- amorphous SiO2 surface bearing 4.1 OH groups per nm², reaction O-[C6H15Si]* + Ru(EtCp)2 → O-Ru(EtCp)* + [C6H15Si]EtCp (Ru(EtCp)2 = bis(ethylcyclopentadienyl)ruthenium) at a full inhibitor layer of butyl(dimethylamino)dimethylsilane (bound by SiMe2(nBu)(NMe2) + H* → SiC6H15* + C2H7N; 2.1 per nm²), lateral cell area 1.45 nm², under 10 Pa of gas: transition-state theory on HSE06-D3(BJ)//r2SCAN+rVV10 (remark: not checked against measurements; from a constrained structure, not a true saddle; one patch of a glass that a learned potential made; the slab has a lower form; with estimated vibrations) log10 k_fwd (k_fwd in s⁻¹, adsorbed reactant) at 250 °C -33.1